Relaxed structures from a DFT study of Si2H6 adsorbed on Co/Si-terminated CoSi(100) precovered with 0.6 iPr-dad per nm²

They can include metastable forms and reference structures, such as a clean host or a free molecule. Learned potentials proposed many of the starting structures, and made any amorphous part.

A slab (C8Co64H22N2Si66), relaxed in rev-vdW-DF2 with the first 64 atoms held:
162
Lattice="12.4992 0 0 0 12.4992 0 0 0 27.5" pbc="T T F"
Co 0 2.219 6
Co 6.25 2.219 6
Co 3.125 5.344 6
Co 9.374 5.344 6
Co 0 8.469 6
Co 6.25 8.469 6
Co 3.125 11.594 6
Co 9.374 11.594 6
Si 0.983 0 6.055
Si 7.232 0 6.055
Si 4.107 3.125 6.055
Si 10.357 3.125 6.055
Si 0.983 6.25 6.055
Si 7.232 6.25 6.055
Si 4.107 9.374 6.055
Si 10.357 9.374 6.055
Si 4.687 0.58 6.874
Si 10.937 0.58 6.874
Co 2.468 1.562 6.929
Co 8.718 1.562 6.929
Si 1.562 3.704 6.874
Si 7.812 3.704 6.874
Co 5.593 4.687 6.929
Co 11.842 4.687 6.929
Si 4.687 6.829 6.874
Si 10.937 6.829 6.874
Co 2.468 7.812 6.929
Co 8.718 7.812 6.929
Si 1.562 9.954 6.874
Si 7.812 9.954 6.874
Co 5.593 10.937 6.929
Co 11.842 10.937 6.929
Co 4.687 2.468 8.21
Co 10.937 2.468 8.21
Co 1.562 5.593 8.21
Co 7.812 5.593 8.21
Co 4.687 8.718 8.21
Co 10.937 8.718 8.21
Co 1.562 11.842 8.21
Co 7.812 11.842 8.21
Si 0.58 1.562 8.264
Si 6.829 1.562 8.264
Si 3.704 4.687 8.264
Si 9.954 4.687 8.264
Si 0.58 7.812 8.264
Si 6.829 7.812 8.264
Si 3.704 10.937 8.264
Si 9.954 10.937 8.264
Co 5.344 0 9.138
Co 11.594 0 9.138
Si 3.125 0.983 9.084
Si 9.374 0.983 9.084
Co 2.219 3.125 9.138
Co 8.469 3.125 9.138
Si 0 4.107 9.084
Si 6.25 4.107 9.084
Co 5.344 6.25 9.138
Co 11.594 6.25 9.138
Si 3.125 7.232 9.084
Si 9.374 7.232 9.084
Co 2.219 9.374 9.138
Co 8.469 9.374 9.138
Si 0 10.357 9.084
Si 6.25 10.357 9.084
Co 0.009 2.218 10.421
Co 6.267 2.225 10.424
Co 3.136 5.339 10.419
Co 9.387 5.352 10.429
Co 0.013 8.458 10.421
Co 6.272 8.467 10.418
Co 3.135 11.602 10.43
Co 9.394 11.583 10.415
Si 0.982 0.008 10.498
Si 7.235 0.001 10.472
Si 4.112 3.128 10.493
Si 10.358 3.122 10.499
Si 0.985 6.245 10.491
Si 7.236 6.258 10.499
Si 4.117 9.365 10.474
Si 10.36 9.369 10.486
Si 4.715 0.562 11.315
Si 10.943 0.572 11.295
Co 8.739 1.535 11.301
Si 1.576 3.695 11.318
Si 7.825 3.69 11.303
Co 11.856 4.66 11.306
Si 4.704 6.812 11.311
Si 10.941 6.817 11.309
Co 2.484 7.792 11.296
Si 1.556 9.945 11.295
Si 7.835 9.937 11.3
Co 5.602 10.908 11.339
Co 11.86 10.905 11.301
Co 2.468 1.565 11.35
Co 5.59 4.687 11.358
Co 8.712 7.827 11.365
Co 4.735 2.457 12.6
Co 10.994 2.487 12.631
Co 1.607 5.606 12.614
Co 7.847 5.594 12.609
Co 4.741 8.708 12.587
Co 10.984 8.73 12.597
Co 7.813 11.826 12.551
Co 1.6 11.867 12.618
Si 3.707 10.921 12.736
Si 6.851 1.512 12.829
Si 0.609 7.799 12.85
Si 9.956 10.911 12.803
Si 0.607 1.538 12.866
Si 3.717 4.639 12.854
Si 9.974 4.668 12.864
Si 6.86 7.753 12.879
Si 9.452 0.91 13.449
Co 8.457 3.047 13.408
Si 0.077 4.08 13.45
Co 11.586 6.199 13.418
Si 3.187 7.209 13.433
Co 2.218 9.33 13.403
Co 11.566 12.435 13.397
Si 3.234 0.911 13.476
Si 6.356 4.02 13.476
Si 9.464 7.181 13.485
Si 6.321 10.216 13.482
Si 0.091 10.311 13.461
Co 5.334 12.426 13.535
Co 2.256 3.016 13.566
Co 5.343 6.122 13.562
Co 8.453 9.333 13.613
H 1.772 2.578 14.938
H 5.76 6.648 14.938
N 5.769 10.997 15.039
H 3.901 10.08 15.206
H 10.466 8.936 15.442
N 8.704 10.032 15.361
Si 3.111 3.594 15.648
Si 4.576 5.515 15.657
C 6.809 11.594 15.77
C 4.655 10.478 15.914
C 8.091 11.087 15.937
H 5.66 8.56 16.138
H 3.717 12.434 16.14
C 9.808 9.427 16.173
H 3.934 2.487 16.252
H 3.694 6.582 16.262
H 10.981 11.268 16.301
H 6.524 12.43 16.414
H 8.641 7.619 16.512
H 2.123 3.967 16.727
H 5.57 5.181 16.743
H 8.656 11.617 16.712
C 5.175 9.323 16.764
C 4.001 11.567 16.755
C 10.672 10.429 16.944
C 9.22 8.354 17.091
H 3.087 11.161 17.213
H 4.339 8.845 17.295
H 11.582 9.909 17.278
H 5.904 9.679 17.508
H 10.027 7.823 17.619
H 4.655 11.913 17.568
H 8.553 8.808 17.841
H 10.177 10.828 17.843

A slab (C8Co64H22N2Si66), relaxed in rev-vdW-DF2 with the first 64 atoms held:
162
Lattice="12.4992 0 0 0 12.4992 0 0 0 27.5" pbc="T T F"
Co 0 2.219 6
Co 6.25 2.219 6
Co 3.125 5.344 6
Co 9.374 5.344 6
Co 0 8.469 6
Co 6.25 8.469 6
Co 3.125 11.594 6
Co 9.374 11.594 6
Si 0.983 0 6.055
Si 7.232 0 6.055
Si 4.107 3.125 6.055
Si 10.357 3.125 6.055
Si 0.983 6.25 6.055
Si 7.232 6.25 6.055
Si 4.107 9.374 6.055
Si 10.357 9.374 6.055
Si 4.687 0.58 6.874
Si 10.937 0.58 6.874
Co 2.468 1.562 6.929
Co 8.718 1.562 6.929
Si 1.562 3.704 6.874
Si 7.812 3.704 6.874
Co 5.593 4.687 6.929
Co 11.842 4.687 6.929
Si 4.687 6.829 6.874
Si 10.937 6.829 6.874
Co 2.468 7.812 6.929
Co 8.718 7.812 6.929
Si 1.562 9.954 6.874
Si 7.812 9.954 6.874
Co 5.593 10.937 6.929
Co 11.842 10.937 6.929
Co 4.687 2.468 8.21
Co 10.937 2.468 8.21
Co 1.562 5.593 8.21
Co 7.812 5.593 8.21
Co 4.687 8.718 8.21
Co 10.937 8.718 8.21
Co 1.562 11.842 8.21
Co 7.812 11.842 8.21
Si 0.58 1.562 8.264
Si 6.829 1.562 8.264
Si 3.704 4.687 8.264
Si 9.954 4.687 8.264
Si 0.58 7.812 8.264
Si 6.829 7.812 8.264
Si 3.704 10.937 8.264
Si 9.954 10.937 8.264
Co 5.344 0 9.138
Co 11.594 0 9.138
Si 3.125 0.983 9.084
Si 9.374 0.983 9.084
Co 2.219 3.125 9.138
Co 8.469 3.125 9.138
Si 0 4.107 9.084
Si 6.25 4.107 9.084
Co 5.344 6.25 9.138
Co 11.594 6.25 9.138
Si 3.125 7.232 9.084
Si 9.374 7.232 9.084
Co 2.219 9.374 9.138
Co 8.469 9.374 9.138
Si 0 10.357 9.084
Si 6.25 10.357 9.084
Co 0.008 2.224 10.415
Co 6.256 2.196 10.427
Co 9.383 5.333 10.426
Co 3.149 5.359 10.434
Co 0.007 8.467 10.421
Co 6.251 8.464 10.444
Co 3.133 11.596 10.412
Co 9.387 11.593 10.411
Si 0.982 0.024 10.475
Si 4.106 3.123 10.492
Si 10.355 3.125 10.489
Si 7.23 6.239 10.498
Si 0.997 6.252 10.486
Si 4.114 9.357 10.518
Si 10.359 9.379 10.493
Si 7.232 12.487 10.493
Si 4.7 0.553 11.315
Si 10.944 0.58 11.311
Co 8.73 1.535 11.306
Co 2.46 1.577 11.345
Si 1.577 3.701 11.314
Si 7.807 3.68 11.302
Co 5.609 4.644 11.299
Co 11.854 4.668 11.3
Si 4.717 6.824 11.313
Si 10.934 6.815 11.294
Co 8.74 7.772 11.299
Si 7.846 9.943 11.277
Si 1.557 9.956 11.281
Co 11.836 10.951 11.328
Co 2.504 7.802 11.381
Co 5.63 10.89 11.373
Co 4.714 2.453 12.606
Co 10.974 2.487 12.612
Co 1.603 5.594 12.603
Co 7.861 5.59 12.611
Co 10.986 8.741 12.609
Co 1.575 11.874 12.574
Co 7.876 11.868 12.619
Si 0.581 7.785 12.739
Si 3.654 10.963 12.668
Si 0.587 1.539 12.846
Si 6.817 1.504 12.826
Co 4.72 8.74 12.763
Si 3.739 4.629 12.902
Si 9.978 4.658 12.859
Si 6.896 7.786 12.858
Si 10.003 10.938 12.853
Si 9.452 0.953 13.448
Co 8.437 3.051 13.417
Si 0.056 4.085 13.439
Co 5.359 6.175 13.388
Co 11.586 6.2 13.407
Co 8.524 9.315 13.369
Si 0.09 10.311 13.45
Si 3.181 0.926 13.489
Si 6.327 4.043 13.463
Si 3.232 7.063 13.519
Si 9.477 7.178 13.463
Co 2.185 9.356 13.461
Si 6.488 10.289 13.506
Co 5.239 12.397 13.514
Co 2.21 3.024 13.566
Co 11.627 12.417 13.564
C 4.664 9.297 14.77
H 2.651 3.573 14.925
N 5.413 10.551 14.923
H 11.165 11.938 14.928
N 2.584 8.066 14.969
C 3.234 9.284 15.168
H 5.206 8.479 15.285
H 0.913 6.905 15.386
Si 12.473 0.514 15.645
Si 1.501 2.398 15.669
H 5.589 0.551 15.846
H 7.279 12.452 15.848
C 1.634 7.505 15.975
H 2.881 9.913 15.994
H 0.395 9.298 16.091
H 2.927 5.779 16.297
H 7.753 10 16.327
C 5.792 10.932 16.316
H 0.777 11.902 16.275
C 6.302 12.367 16.347
H 0.72 3.481 16.377
H 11.466 0.891 16.706
H 2.543 1.971 16.676
C 0.862 8.557 16.758
C 2.419 6.56 16.884
H 6.462 8.931 16.938
C 6.821 9.97 16.916
H 4.857 10.881 16.906
H 0.061 8.06 17.322
H 6.415 0.21 17.387
H 3.178 7.114 17.459
H 1.5 9.089 17.481
H 1.738 6.065 17.59
H 7.056 10.267 17.949

A slab (C8Co64H22N2Si66), relaxed in rev-vdW-DF2 with the first 64 atoms held:
162
Lattice="12.4992 0 0 0 12.4992 0 0 0 27.5" pbc="T T F"
Co 0 2.219 6
Co 6.25 2.219 6
Co 3.125 5.344 6
Co 9.374 5.344 6
Co 0 8.469 6
Co 6.25 8.469 6
Co 3.125 11.594 6
Co 9.374 11.594 6
Si 0.983 0 6.055
Si 7.232 0 6.055
Si 4.107 3.125 6.055
Si 10.357 3.125 6.055
Si 0.983 6.25 6.055
Si 7.232 6.25 6.055
Si 4.107 9.374 6.055
Si 10.357 9.374 6.055
Si 4.687 0.58 6.874
Si 10.937 0.58 6.874
Co 2.468 1.562 6.929
Co 8.718 1.562 6.929
Si 1.562 3.704 6.874
Si 7.812 3.704 6.874
Co 5.593 4.687 6.929
Co 11.842 4.687 6.929
Si 4.687 6.829 6.874
Si 10.937 6.829 6.874
Co 2.468 7.812 6.929
Co 8.718 7.812 6.929
Si 1.562 9.954 6.874
Si 7.812 9.954 6.874
Co 5.593 10.937 6.929
Co 11.842 10.937 6.929
Co 4.687 2.468 8.21
Co 10.937 2.468 8.21
Co 1.562 5.593 8.21
Co 7.812 5.593 8.21
Co 4.687 8.718 8.21
Co 10.937 8.718 8.21
Co 1.562 11.842 8.21
Co 7.812 11.842 8.21
Si 0.58 1.562 8.264
Si 6.829 1.562 8.264
Si 3.704 4.687 8.264
Si 9.954 4.687 8.264
Si 0.58 7.812 8.264
Si 6.829 7.812 8.264
Si 3.704 10.937 8.264
Si 9.954 10.937 8.264
Co 5.344 0 9.138
Co 11.594 0 9.138
Si 3.125 0.983 9.084
Si 9.374 0.983 9.084
Co 2.219 3.125 9.138
Co 8.469 3.125 9.138
Si 0 4.107 9.084
Si 6.25 4.107 9.084
Co 5.344 6.25 9.138
Co 11.594 6.25 9.138
Si 3.125 7.232 9.084
Si 9.374 7.232 9.084
Co 2.219 9.374 9.138
Co 8.469 9.374 9.138
Si 0 10.357 9.084
Si 6.25 10.357 9.084
Co 0.014 2.212 10.425
Co 6.255 2.229 10.428
Co 3.131 5.349 10.429
Co 9.387 5.336 10.423
Co 0.015 8.465 10.42
Co 6.269 8.459 10.415
Co 3.147 11.586 10.419
Co 9.383 11.601 10.428
Si 0.988 0.005 10.474
Si 7.23 0.004 10.494
Si 4.107 3.127 10.509
Si 10.36 3.126 10.489
Si 0.982 6.25 10.497
Si 7.234 6.252 10.491
Si 4.116 9.374 10.477
Si 10.363 9.362 10.479
Si 4.692 0.576 11.304
Si 10.965 0.563 11.312
Co 2.491 1.542 11.308
Si 1.563 3.695 11.306
Si 7.83 3.694 11.301
Co 11.859 4.66 11.312
Si 4.697 6.823 11.301
Si 10.938 6.809 11.305
Co 2.456 7.835 11.341
Co 8.739 7.785 11.311
Si 1.583 9.946 11.291
Si 7.806 9.937 11.299
Co 5.611 10.905 11.305
Co 11.854 10.91 11.334
Co 8.716 1.558 11.351
Co 5.583 4.688 11.362
Co 10.973 2.469 12.598
Co 1.593 5.613 12.631
Co 7.841 5.58 12.595
Co 4.732 8.711 12.578
Co 10.991 8.727 12.6
Co 1.567 11.829 12.557
Co 7.844 11.858 12.618
Co 4.745 2.492 12.654
Si 9.951 10.915 12.723
Si 0.595 1.522 12.834
Si 0.607 7.78 12.844
Si 3.708 10.903 12.794
Si 6.846 1.509 12.851
Si 3.704 4.665 12.85
Si 9.971 4.658 12.856
Si 6.865 7.782 12.875
Co 2.186 3.061 13.414
Co 11.564 6.193 13.421
Si 3.174 7.197 13.44
Co 8.46 9.325 13.407
Co 5.305 12.425 13.412
Si 3.196 0.918 13.456
Si 9.482 0.894 13.47
Co 8.492 3.003 13.541
Si 6.336 4.045 13.493
Si 0.077 4.058 13.47
Co 5.329 6.192 13.542
Si 9.451 7.19 13.475
Si 0.078 10.234 13.48
Si 6.338 10.298 13.466
Co 11.58 12.428 13.521
Co 2.214 9.332 13.613
H 9.079 2.706 14.931
H 5.216 6.793 14.944
N 12.024 10.971 15.052
H 10.117 10.126 15.152
H 4.265 8.946 15.394
N 2.47 9.991 15.369
Si 7.627 3.509 15.567
Si 5.596 5.178 15.568
C 0.561 11.524 15.825
C 10.886 10.439 15.886
H 11.733 8.435 15.961
C 1.843 11.023 15.976
C 3.6 9.393 16.149
H 4.383 4.531 16.163
H 10.047 12.418 16.229
H 4.73 11.257 16.318
H 7.112 2.404 16.441
H 8.402 4.485 16.397
H 2.503 7.534 16.444
H 0.278 12.35 16.482
H 6.326 5.872 16.682
C 11.343 9.2 16.651
H 2.405 11.541 16.761
C 10.272 11.499 16.792
C 4.448 10.393 16.94
C 3.062 8.274 17.04
H 10.491 8.765 17.195
H 5.375 9.885 17.248
H 9.327 11.113 17.202
H 12.13 9.454 17.377
H 3.892 7.758 17.547
H 10.926 11.75 17.64
H 2.383 8.679 17.808
H 3.955 10.754 17.855

A slab (C8Co64H22N2Si66), relaxed in rev-vdW-DF2 with the first 64 atoms held:
162
Lattice="12.4992 0 0 0 12.4992 0 0 0 27.5" pbc="T T F"
Co 0 2.219 6
Co 6.25 2.219 6
Co 3.125 5.344 6
Co 9.374 5.344 6
Co 0 8.469 6
Co 6.25 8.469 6
Co 3.125 11.594 6
Co 9.374 11.594 6
Si 0.983 0 6.055
Si 7.232 0 6.055
Si 4.107 3.125 6.055
Si 10.357 3.125 6.055
Si 0.983 6.25 6.055
Si 7.232 6.25 6.055
Si 4.107 9.374 6.055
Si 10.357 9.374 6.055
Si 4.687 0.58 6.874
Si 10.937 0.58 6.874
Co 2.468 1.562 6.929
Co 8.718 1.562 6.929
Si 1.562 3.704 6.874
Si 7.812 3.704 6.874
Co 5.593 4.687 6.929
Co 11.842 4.687 6.929
Si 4.687 6.829 6.874
Si 10.937 6.829 6.874
Co 2.468 7.812 6.929
Co 8.718 7.812 6.929
Si 1.562 9.954 6.874
Si 7.812 9.954 6.874
Co 5.593 10.937 6.929
Co 11.842 10.937 6.929
Co 4.687 2.468 8.21
Co 10.937 2.468 8.21
Co 1.562 5.593 8.21
Co 7.812 5.593 8.21
Co 4.687 8.718 8.21
Co 10.937 8.718 8.21
Co 1.562 11.842 8.21
Co 7.812 11.842 8.21
Si 0.58 1.562 8.264
Si 6.829 1.562 8.264
Si 3.704 4.687 8.264
Si 9.954 4.687 8.264
Si 0.58 7.812 8.264
Si 6.829 7.812 8.264
Si 3.704 10.937 8.264
Si 9.954 10.937 8.264
Co 5.344 0 9.138
Co 11.594 0 9.138
Si 3.125 0.983 9.084
Si 9.374 0.983 9.084
Co 2.219 3.125 9.138
Co 8.469 3.125 9.138
Si 0 4.107 9.084
Si 6.25 4.107 9.084
Co 5.344 6.25 9.138
Co 11.594 6.25 9.138
Si 3.125 7.232 9.084
Si 9.374 7.232 9.084
Co 2.219 9.374 9.138
Co 8.469 9.374 9.138
Si 0 10.357 9.084
Si 6.25 10.357 9.084
Co 0.01 2.215 10.407
Co 6.254 2.208 10.411
Co 3.136 5.347 10.419
Co 9.378 5.325 10.428
Co 0.013 8.474 10.43
Co 6.272 8.484 10.437
Co 3.135 11.59 10.414
Co 9.375 11.59 10.443
Si 0.989 0.006 10.48
Si 4.102 3.144 10.476
Si 10.353 3.115 10.483
Si 7.229 6.244 10.493
Si 0.983 6.251 10.486
Si 4.121 9.375 10.495
Si 10.36 9.372 10.504
Si 7.241 12.482 10.523
Si 4.678 0.577 11.282
Si 10.969 0.574 11.293
Co 2.458 1.574 11.331
Si 1.568 3.703 11.303
Si 7.812 3.683 11.313
Co 5.602 4.667 11.304
Co 11.846 4.662 11.293
Si 4.695 6.818 11.307
Si 10.936 6.811 11.3
Co 2.489 7.778 11.31
Co 8.738 7.771 11.301
Si 1.575 9.934 11.293
Si 7.843 9.955 11.307
Co 11.85 10.941 11.344
Co 8.752 1.519 11.374
Co 5.637 10.93 11.382
Co 4.694 2.497 12.574
Co 10.981 2.485 12.601
Co 1.593 5.592 12.597
Co 7.836 5.588 12.615
Co 4.74 8.734 12.616
Co 10.993 8.716 12.621
Co 1.605 11.855 12.586
Si 6.776 1.602 12.674
Si 3.701 10.921 12.742
Si 0.595 1.54 12.82
Si 9.941 4.628 12.812
Si 10.027 10.911 12.841
Co 7.885 11.885 12.778
Si 3.719 4.662 12.881
Si 0.62 7.764 12.863
Si 6.877 7.773 12.877
Si 0.054 4.067 13.43
Co 5.319 6.202 13.421
Co 11.565 6.172 13.411
Co 2.224 9.31 13.399
Co 8.497 9.309 13.379
Si 3.206 0.937 13.46
Si 9.618 0.953 13.543
Co 2.215 3.031 13.539
Co 8.361 3.034 13.504
Si 6.284 4.085 13.493
Si 3.215 7.18 13.47
Si 9.46 7.168 13.459
Si 6.374 10.202 13.511
Si 0.124 10.261 13.458
Co 5.309 12.487 13.464
Co 11.682 12.393 13.574
C 7.783 12.454 14.76
N 8.491 1.234 14.92
H 2.638 3.608 14.889
N 5.722 11.187 14.967
H 11.195 12.043 14.966
C 6.356 12.413 15.165
H 8.35 11.662 15.289
H 3.982 10.121 15.385
Si 0.246 0.336 15.598
Si 1.538 2.375 15.629
H 9.284 3.728 15.618
H 6.005 0.523 16.005
C 4.773 10.624 15.974
H 1.164 11.712 15.991
H 10.593 2.612 16.102
H 5.915 8.771 16.128
H 3.705 0.003 16.276
C 8.586 1.782 16.305
C 9.571 2.941 16.341
H 0.589 3.364 16.265
H 7.579 2.185 16.53
H 2.562 2.11 16.707
H 11.914 0.523 16.848
C 5.521 9.564 16.782
C 4.128 11.675 16.863
H 9.879 0.226 17.125
C 8.92 0.715 17.348
H 9.578 3.399 17.341
H 6.363 10.015 17.331
H 3.3 11.212 17.419
H 8.14 12.443 17.42
H 4.84 9.1 17.51
H 4.838 12.085 17.598
H 9.006 1.193 18.335

A slab (C8Co64H22N2Si66), relaxed in rev-vdW-DF2 with the first 64 atoms held:
162
Lattice="12.4992 0 0 0 12.4992 0 0 0 27.5" pbc="T T F"
Co 0 2.219 6
Co 6.25 2.219 6
Co 3.125 5.344 6
Co 9.374 5.344 6
Co 0 8.469 6
Co 6.25 8.469 6
Co 3.125 11.594 6
Co 9.374 11.594 6
Si 0.983 0 6.055
Si 7.232 0 6.055
Si 4.107 3.125 6.055
Si 10.357 3.125 6.055
Si 0.983 6.25 6.055
Si 7.232 6.25 6.055
Si 4.107 9.374 6.055
Si 10.357 9.374 6.055
Si 4.687 0.58 6.874
Si 10.937 0.58 6.874
Co 2.468 1.562 6.929
Co 8.718 1.562 6.929
Si 1.562 3.704 6.874
Si 7.812 3.704 6.874
Co 5.593 4.687 6.929
Co 11.842 4.687 6.929
Si 4.687 6.829 6.874
Si 10.937 6.829 6.874
Co 2.468 7.812 6.929
Co 8.718 7.812 6.929
Si 1.562 9.954 6.874
Si 7.812 9.954 6.874
Co 5.593 10.937 6.929
Co 11.842 10.937 6.929
Co 4.687 2.468 8.21
Co 10.937 2.468 8.21
Co 1.562 5.593 8.21
Co 7.812 5.593 8.21
Co 4.687 8.718 8.21
Co 10.937 8.718 8.21
Co 1.562 11.842 8.21
Co 7.812 11.842 8.21
Si 0.58 1.562 8.264
Si 6.829 1.562 8.264
Si 3.704 4.687 8.264
Si 9.954 4.687 8.264
Si 0.58 7.812 8.264
Si 6.829 7.812 8.264
Si 3.704 10.937 8.264
Si 9.954 10.937 8.264
Co 5.344 0 9.138
Co 11.594 0 9.138
Si 3.125 0.983 9.084
Si 9.374 0.983 9.084
Co 2.219 3.125 9.138
Co 8.469 3.125 9.138
Si 0 4.107 9.084
Si 6.25 4.107 9.084
Co 5.344 6.25 9.138
Co 11.594 6.25 9.138
Si 3.125 7.232 9.084
Si 9.374 7.232 9.084
Co 2.219 9.374 9.138
Co 8.469 9.374 9.138
Si 0 10.357 9.084
Si 6.25 10.357 9.084
Co 0.013 2.219 10.411
Co 6.258 2.221 10.412
Co 3.133 5.349 10.415
Co 9.381 5.32 10.427
Co 0.008 8.457 10.426
Co 6.274 8.484 10.434
Co 3.132 11.592 10.42
Co 9.376 11.589 10.444
Si 0.985 0.005 10.493
Si 4.106 3.149 10.475
Si 10.357 3.112 10.493
Si 0.981 6.249 10.489
Si 7.23 6.247 10.492
Si 4.121 9.376 10.486
Si 10.354 9.364 10.498
Si 7.239 12.482 10.518
Si 4.682 0.581 11.281
Si 10.97 0.568 11.278
Co 2.462 1.577 11.328
Si 1.57 3.705 11.311
Si 7.825 3.678 11.315
Co 5.585 4.701 11.345
Co 11.855 4.659 11.306
Si 4.702 6.825 11.314
Si 10.931 6.805 11.302
Co 2.479 7.793 11.3
Co 8.733 7.769 11.299
Si 1.559 9.94 11.294
Si 7.841 9.949 11.313
Co 11.865 10.897 11.299
Co 8.755 1.515 11.374
Co 5.629 10.927 11.38
Co 4.701 2.499 12.574
Co 11.001 2.493 12.619
Co 1.599 5.611 12.611
Co 7.838 5.577 12.605
Co 4.728 8.718 12.602
Co 10.985 8.714 12.611
Co 1.612 11.866 12.609
Si 6.779 1.588 12.667
Si 3.705 10.91 12.738
Si 9.942 4.629 12.823
Si 3.712 4.664 12.847
Co 7.844 11.865 12.762
Si 0.628 1.563 12.853
Si 0.604 7.782 12.859
Si 6.863 7.753 12.901
Si 10.021 10.911 12.858
Si 3.214 0.937 13.45
Si 0.077 4.077 13.448
Co 11.561 6.176 13.417
Si 3.18 7.209 13.439
Co 2.211 9.325 13.407
Co 8.484 9.3 13.388
Co 11.648 12.44 13.37
Si 9.614 0.915 13.511
Co 8.364 3.023 13.516
Si 6.306 4.051 13.49
Si 9.452 7.167 13.463
Si 6.356 10.187 13.518
Si 0.102 10.303 13.464
Co 5.309 12.48 13.461
Co 2.253 3.042 13.565
Co 5.335 6.148 13.566
C 7.784 12.422 14.768
N 8.532 1.177 14.923
H 1.79 2.562 14.928
H 5.773 6.698 14.925
N 5.707 11.188 14.969
C 6.355 12.406 15.169
H 8.328 11.603 15.279
H 4.036 10.025 15.384
Si 3.094 3.635 15.649
Si 4.624 5.517 15.667
H 8.817 3.684 15.789
H 10.471 2.995 15.854
H 6.002 0.535 15.996
C 4.756 10.626 15.973
H 3.515 12.417 16.092
C 8.89 1.571 16.317
H 3.894 2.523 16.282
C 9.478 2.976 16.327
H 6.051 8.9 16.294
H 10.786 0.514 16.401
H 3.847 6.601 16.378
H 2.083 4.016 16.706
H 5.668 5.088 16.671
C 3.984 11.677 16.757
H 7.938 1.588 16.88
C 5.542 9.68 16.881
C 9.845 0.57 16.974
H 9.418 12.058 17.036
H 3.184 11.178 17.323
H 9.58 3.338 17.361
H 6.3 10.235 17.457
H 4.622 12.209 17.48
H 4.861 9.184 17.588
H 10.084 0.897 17.996

A slab (C8Co64H22N2Si66), relaxed in rev-vdW-DF2 with the first 64 atoms held:
162
Lattice="12.4992 0 0 0 12.4992 0 0 0 30" pbc="T T F"
Co 0 2.219 6
Co 6.25 2.219 6
Co 3.125 5.344 6
Co 9.374 5.344 6
Co 0 8.469 6
Co 6.25 8.469 6
Co 3.125 11.594 6
Co 9.374 11.594 6
Si 0.983 0 6.055
Si 7.232 0 6.055
Si 4.107 3.125 6.055
Si 10.357 3.125 6.055
Si 0.983 6.25 6.055
Si 7.232 6.25 6.055
Si 4.107 9.374 6.055
Si 10.357 9.374 6.055
Si 4.687 0.58 6.874
Si 10.937 0.58 6.874
Co 2.468 1.562 6.929
Co 8.718 1.562 6.929
Si 1.562 3.704 6.874
Si 7.812 3.704 6.874
Co 5.593 4.687 6.929
Co 11.842 4.687 6.929
Si 4.687 6.829 6.874
Si 10.937 6.829 6.874
Co 2.468 7.812 6.929
Co 8.718 7.812 6.929
Si 1.562 9.954 6.874
Si 7.812 9.954 6.874
Co 5.593 10.937 6.929
Co 11.842 10.937 6.929
Co 4.687 2.468 8.21
Co 10.937 2.468 8.21
Co 1.562 5.593 8.21
Co 7.812 5.593 8.21
Co 4.687 8.718 8.21
Co 10.937 8.718 8.21
Co 1.562 11.842 8.21
Co 7.812 11.842 8.21
Si 0.58 1.562 8.264
Si 6.829 1.562 8.264
Si 3.704 4.687 8.264
Si 9.954 4.687 8.264
Si 0.58 7.812 8.264
Si 6.829 7.812 8.264
Si 3.704 10.937 8.264
Si 9.954 10.937 8.264
Co 5.344 0 9.139
Co 11.594 0 9.139
Si 3.125 0.983 9.084
Si 9.374 0.983 9.084
Co 2.219 3.125 9.139
Co 8.469 3.125 9.139
Si 0 4.107 9.084
Si 6.25 4.107 9.084
Co 5.344 6.25 9.139
Co 11.594 6.25 9.139
Si 3.125 7.232 9.084
Si 9.374 7.232 9.084
Co 2.219 9.374 9.139
Co 8.469 9.374 9.139
Si 0 10.357 9.084
Si 6.25 10.357 9.084
Co 0.007 2.201 10.429
Co 6.26 2.225 10.426
Co 3.136 5.335 10.425
Co 9.399 5.359 10.44
Co 0.003 8.465 10.445
Co 6.258 8.458 10.418
Co 3.138 11.593 10.415
Co 9.377 11.589 10.413
Si 7.226 0.017 10.476
Si 4.106 3.127 10.496
Si 10.357 3.119 10.493
Si 0.982 6.24 10.499
Si 7.246 6.252 10.495
Si 4.109 9.375 10.486
Si 10.362 9.361 10.518
Si 0.979 12.492 10.491
Si 4.686 0.579 11.3
Si 10.943 0.561 11.32
Co 2.48 1.532 11.313
Co 8.73 1.546 11.308
Si 1.563 3.684 11.301
Si 7.822 3.702 11.309
Co 11.863 4.648 11.304
Co 5.615 4.665 11.314
Si 4.69 6.813 11.295
Si 10.968 6.835 11.311
Co 2.492 7.774 11.301
Si 1.596 9.943 11.278
Si 7.8 9.961 11.288
Co 5.6 10.923 11.294
Co 8.758 7.812 11.378
Co 11.868 10.895 11.372
Co 4.731 2.495 12.613
Co 10.968 2.469 12.618
Co 1.617 5.595 12.616
Co 7.866 5.621 12.621
Co 4.735 8.744 12.598
Co 1.61 11.861 12.604
Co 7.817 11.892 12.586
Si 6.829 7.808 12.736
Si 9.897 10.982 12.673
Si 0.574 1.497 12.831
Si 6.856 1.565 12.85
Si 0.648 7.79 12.85
Co 10.972 8.752 12.769
Si 3.746 10.939 12.847
Si 3.739 4.662 12.86
Si 10.003 4.654 12.866
Co 2.195 3.054 13.405
Co 8.456 3.087 13.427
Co 5.342 6.206 13.405
Co 11.617 6.187 13.389
Co 2.274 9.314 13.376
Co 5.33 12.471 13.411
Si 3.218 0.945 13.472
Si 9.418 0.964 13.498
Si 0.089 4.047 13.465
Si 6.343 4.084 13.481
Si 9.484 7.084 13.519
Si 3.234 7.182 13.47
Co 8.431 9.377 13.469
Si 0.232 10.291 13.504
Si 6.313 10.356 13.461
Co 11.481 12.405 13.516
C 10.922 9.302 14.776
N 11.674 10.555 14.933
N 8.831 8.088 14.97
C 9.492 9.3 15.171
H 11.46 8.479 15.289
H 7.116 6.989 15.372
H 1.118 12.364 15.824
H 11.967 0.557 15.853
C 7.865 7.545 15.969
H 9.149 9.93 16.001
H 6.722 9.395 16.126
H 9.056 5.742 16.247
C 12.061 10.93 16.323
C 0.148 12.336 16.345
H 1.471 9.889 16.364
C 7.142 8.613 16.777
C 8.612 6.548 16.853
C 0.534 9.926 16.948
H 11.12 10.939 16.908
H 0.115 8.909 16.991
H 6.307 8.145 17.318
H 0.304 0.171 17.383
H 9.422 7.049 17.407
H 7.801 9.085 17.521
H 7.923 6.092 17.578
H 0.78 10.232 17.977
H 10.181 9.39 18.86
H 10.497 5.878 19.716
Si 9.795 8.947 20.234
H 8.307 8.824 20.278
Si 10.809 6.899 20.76
H 12.29 7.069 20.837
H 10.214 10.007 21.198
H 10.312 6.405 22.078
